DFT results

crystal; symmetry; system; theory; remark; result
clean monoclinic HfO₂(1̄11) surface; -; "O atom (in C3H9OSi; bonded to Si, and to Hf of the surface) of reacted SiMe3(OH) (split into C3H9OSi (on Hf) and H (on O)), surface concentration Γ = 0.76 nm⁻²"; r2SCAN on r2SCAN+rVV10 geometries; other products may be lower; "Bader charge of O (ground state) -1.48 e; Bader charge of O (with the core hole, counting its charge) -0.86 e; adsorbate's gain of Bader electrons with the core hole (which overstates the charge transfer) 0.25"
monoclinic ZrO2; P21/c; C on O's site next to interstitial H, charge +3, on the O site with 3 Zr at 2.05 to 2.16 Å, atom: O with 1 C at 1.46 Å and 3 Zr at 2.17 to 2.30 Å, 1.5 Å from the defect; r2SCAN; -; "Bader charge of O (ground state) -1.22 e; change in the Bader charge of O (from the perfect crystal) 0.08 e"